First-principles data

As8 Bi14 S12 Sn1 Tc1 in Pm, no. 6 by DFT (r2SCAN) -> V/N 26.9 Å³ per atom
CeAg2O3 in C2/m, (110) surface by DFT (r2SCAN) -> specific surface energy 0.57 J/m2
O2 Pb1 Zn1 in P63mc, no. 186 by DFT (r2SCAN) -> bulk modulus B 31 GPa
Ca11CdO12 in P4/mmm by DFT (r2SCAN) -> bulk modulus B 119 GPa